Computed values

formula, space group, functional, result
K2ZrSe3, Cmc21, DFT-HSE06, computed Eg^dir 2.28 eV
A15 Nb₃Te, -, "Eliashberg theory (on r²SCAN's linear response, with PBEsol's spin-orbit correction)", "Sommerfeld coefficient γ (r2SCAN, SOC-corrected where applicable) 7.82 mJ/(mol K²); superconducting transition temperature from anisotropic Eliashberg theory in r2SCAN, including any correction for spin-orbit coupling 3.9 K; λe-ph 0.63; r2SCAN superconducting transition temperature from isotropic Eliashberg theory including any spin-orbit correction 3.8 K; spread of the SC gap Δ(k) over the FS (r2SCAN, incl. any SOC correction) 31 %; clean-limit London penetration depth (r2SCAN, with any spin-orbit correction) 56 nm"